DFT results

## Cu2CdSiSe4 (space group I-42m)
PBEsol results
Debye temperature ΘD from the average sound velocity: 257.1 K

## AgAl2AsSe2 (space group #119)
r2SCAN results
Debye temperature ΘD from the average sound velocity: 264.0 K

## Al5InNP3As2 (space group Pm)
GFN1-xTB (tight binding) results
Debye temperature ΘD from the average sound velocity: 333.6 K

## ZnIn2Se4 (space group #111)
PBEsol results
Debye temperature ΘD from the average sound velocity: 214.6 K

## CGeSi3 (space group #12)
MACE-MPA-0 (machine-learned potential) results
Debye temperature ΘD from the average sound velocity: 449.6 K

## PtZn7Ni (space group Fmm2), on the lattice of PtZn7Ag
r2SCAN results
Debye temperature ΘD from the average sound velocity: 233.4 K

## CaYPt2Ga (space group #44)
HSE06 results
Debye temperature ΘD from the average sound velocity: 240.8 K

## BiAsTe (space group #62)
vdW-DF2 results
Debye temperature ΘD from the average sound velocity: 128.1 K

## TaMoC2 (space group #187)
HSE06 results
Debye temperature ΘD from the average sound velocity: 628.6 K

## ZnTiGa2 (space group #123)
WC results
Debye temperature ΘD from the average sound velocity: 446.0 K

## In3GaP4 (space group I-42m)
PBEsol results
Debye temperature ΘD from the average sound velocity: 321.1 K

## Nb2NiSb (space group P21/m), on the lattice of Nb2NiAs
PBEsol results
Debye temperature ΘD from the average sound velocity: 367.2 K

## MnNiSn (space group #216)
PBEsol results
Debye temperature ΘD from the average sound velocity: 309.3 K

## As2S3 (space group #11)
SOGGA results
Debye temperature ΘD from the average sound velocity: 277.8 K
measured: As2S3 (amorphous): Debye temperature = 165 K (low-temperature limit)

## Ca2MgCu2 (space group Immm)
HSE06 results
Debye temperature ΘD from the average sound velocity: 265.4 K

## Cu7Ag (space group #225), using the Pd7Ag cell parameters
LDA+SOC results
remark: doubtful
Debye temperature ΘD from the average sound velocity: 252.6 K

## HfZr2Pd4Ge2Si2 (space group #71)
r2SCAN results
Debye temperature ΘD from the average sound velocity: 394.9 K

## La3NbO7 (space group Pnma)
HSE06 results
Debye temperature ΘD from the average sound velocity: 426.8 K

## BeSnPAs (space group #9)
HSE06 results
Debye temperature ΘD from the average sound velocity: 399.4 K

## Y4AlSiNO8 (space group P21/c)
r2SCAN results
Debye temperature ΘD from the average sound velocity: 545.9 K

## Ga6AsP5 (space group C222)
PET-MAD-S 1.6 (machine-learned potential) results
Debye temperature ΘD from the average sound velocity: 398.9 K

## Hf3Pt2NiSi3 (space group #156)
r2SCAN results
Debye temperature ΘD from the average sound velocity: 340.1 K

## K4ThS4 (space group C2/m)
HSE06 results
Debye temperature ΘD from the average sound velocity: 205.8 K

## Al3S4 (space group #65)
r2SCAN results
Debye temperature ΘD from the average sound velocity: 554.5 K

## RbZnP (space group #187)
LDA results
Debye temperature ΘD from the average sound velocity: 304.1 K

## AgGaSO (space group #1), P1 configuration, 60% heteroatomic pairs
SevenNet-0 (machine-learned potential) results
Debye temperature ΘD from the average sound velocity: 219.6 K

## ZnAu (space group #123), using the TaAu cell parameters
PBEsol results
Debye temperature ΘD from the average sound velocity: 125.9 K

## In8B2AsPSb8 (space group #21)
MACE-MPA-0 (machine-learned potential) results
Debye temperature ΘD from the average sound velocity: 190.9 K

## Mg2HgC3N6 (space group #12)
PBEsol results
Debye temperature ΘD from the average sound velocity: 360.2 K

## MgCdHgS3 (space group C2221)
r2SCAN results
Debye temperature ΘD from the average sound velocity: 217.8 K

## NaLuTe2 (space group P63/mmc)
r2SCAN results
Debye temperature ΘD from the average sound velocity: 167.2 K

## In3Ga2AsSb4 (space group Imm2)
PET-MAD-S 1.6 (machine-learned potential) results
Debye temperature ΘD from the average sound velocity: 223.4 K